r2SCAN gives CeCu4Hg in F-43m a magnitude of the Ce spin magnetic moment with spin-orbit coupling of 0.48 μB. r2SCAN+U gives Zn2CoWO6 in R3, no. 146 a magnitude of the Co spin magnetic moment with spin-orbit coupling of 2.60 μB. r2SCAN predicts that MgTiAuIn in P4mm, no. 99 has a magnitude of the Ti spin magnetic moment with spin-orbit coupling of 0.84 μB. r2SCAN gives Ba10CuZn4W5O30 in C2/m, no. 12 a magnitude of the Cu spin magnetic moment with spin-orbit coupling of 0.70 μB and a net spin moment with SOC of 1.00 μB per formula unit. r2SCAN predicts that ScHf5Co6 in Cmmm, no. 65 has a magnitude of the Sc spin magnetic moment with spin-orbit coupling of 0.23 μB, a magnitude of the Hf spin magnetic moment with spin-orbit coupling of 0.20 μB, a magnitude of the Co spin magnetic moment with spin-orbit coupling of 1.38 μB and a net spin moment with SOC of 5.14 μB per formula unit. r2SCAN+rVV10 gives CeNpAsO in P21 a magnitude of the Ce spin magnetic moment with spin-orbit coupling of 1.01 μB, a magnitude of the Np spin magnetic moment with spin-orbit coupling of 3.07 μB and a net spin moment with SOC of 5.67 μB per formula unit. r2SCAN+U predicts that Rb2KPuF6 in C2/m, no. 12 has a magnitude of the Pu spin magnetic moment with spin-orbit coupling of 4.22 μB and a net spin moment with SOC of 4.86 μB per formula unit. r2SCAN+rVV10 gives PdPuI6 in C2/m, no. 12 a magnitude of the Pu spin magnetic moment with spin-orbit coupling of 4.28 μB. r2SCAN+U predicts that CsPbCuF6 in C2/m has a magnitude of the Cu spin magnetic moment with spin-orbit coupling of 0.78 μB. r2SCAN predicts that MnNi2Pt in I-4m2, no. 119 has a magnitude of the Mn spin magnetic moment with spin-orbit coupling of 3.71 μB. r2SCAN+U gives Gd3Fe4CmO12 in Pm, no. 6 a magnitude of the Gd spin magnetic moment with spin-orbit coupling of 6.82 μB, a magnitude of the Fe spin magnetic moment with spin-orbit coupling of 3.93 μB, a Cm spin moment magnitude (with SOC) of 6.18 μB and a net spin moment with SOC of 0.14 μB per formula unit. r2SCAN+U gives FeSnSbO6 in P-31c a magnitude of the Fe spin magnetic moment with spin-orbit coupling of 4.10 μB. r2SCAN predicts that Ir2MnGa in P4/mmm, no. 123 has a magnitude of the Mn spin magnetic moment with spin-orbit coupling of 3.73 μB. r2SCAN+rVV10 predicts that Rb2CdPaSe4 in P2/m, no. 10 has a magnitude of the Pa spin magnetic moment with spin-orbit coupling of 0.90 μB. r2SCAN predicts that Ti2AuSn in I4/mmm, no. 139 has a magnitude of the Ti spin magnetic moment with spin-orbit coupling of 1.05 μB. r2SCAN+rVV10 predicts that RbLiPuBr5 in C2/c has a magnitude of the Pu spin magnetic moment with spin-orbit coupling of 4.63 μB and a net spin moment with SOC of 4.85 μB per formula unit. r2SCAN+U+rVV10 gives WBr3Cl in P-1, no. 2 a magnitude of the W spin magnetic moment with spin-orbit coupling of 1.34 μB. r2SCAN+rVV10 predicts that CuNiMnTe3 in P2_1/m, no. 11 has a magnitude of the Ni spin magnetic moment with spin-orbit coupling of 0.66 μB, a magnitude of the Mn spin magnetic moment with spin-orbit coupling of 3.84 μB and a net spin moment with SOC of 2.80 μB per formula unit. r2SCAN gives AgHfGeO5 in C2/c a magnitude of the Ag spin magnetic moment with spin-orbit coupling of 0.43 μB. r2SCAN+U predicts that NaCu2CmF8 in I422, no. 97 has a magnitude of the Cu spin magnetic moment with spin-orbit coupling of 0.78 μB, a Cm spin moment magnitude (with SOC) of 6.28 μB and a net spin moment with SOC of 4.84 μB per formula unit. r2SCAN+U gives BiCrO3 in R3c, no. 161 a magnitude of the Cr spin magnetic moment with spin-orbit coupling of 2.40 μB. r2SCAN+U predicts that Ra2YWO6 in R-3m, no. 166 has a magnitude of the W spin magnetic moment with spin-orbit coupling of 0.42 μB. r2SCAN+U+rVV10 predicts that WOF3 in C2/m, no. 12 has a magnitude of the W spin magnetic moment with spin-orbit coupling of 0.40 μB. r2SCAN predicts that SrPdNpS3 in P2_1/m, no. 11 has a magnitude of the Np spin magnetic moment with spin-orbit coupling of 3.12 μB and a net spin moment with SOC of 3.31 μB per formula unit. r2SCAN predicts that HfMnAl in Amm2, no. 38 has a magnitude of the Hf spin magnetic moment with spin-orbit coupling of 0.32 μB and a net spin moment with SOC of 1.01 μB per formula unit. r2SCAN+rVV10 gives KLi2NpBr6 in R3, no. 146 a magnitude of the Np spin magnetic moment with spin-orbit coupling of 3.64 μB and a net spin moment with SOC of 3.88 μB per formula unit. r2SCAN predicts that Hf2Co2Al in Immm, no. 71 has a magnitude of the Co spin magnetic moment with spin-orbit coupling of 0.37 μB. r2SCAN predicts that EuIrGe2 in Cmcm, no. 63 has a magnitude of the Eu spin magnetic moment with spin-orbit coupling of 6.69 μB. r2SCAN+rVV10 gives CsPb2NpCl8 in P-1, no. 2 a magnitude of the Np spin magnetic moment with spin-orbit coupling of 3.53 μB and a net spin moment with SOC of 3.88 μB per formula unit. r2SCAN+U gives TlNiInF6 in P312, no. 149 a magnitude of the Ni spin magnetic moment with spin-orbit coupling of 1.75 μB and a net spin moment with SOC of 2.00 μB per formula unit. r2SCAN predicts that Ca2IrO4 in Cmmm, no. 65 has a magnitude of the Ir spin magnetic moment with spin-orbit coupling of 0.43 μB. r2SCAN predicts that Hf3FeSi3 in C2/m, no. 12 has a magnitude of the Fe spin magnetic moment with spin-orbit coupling of 1.44 μB.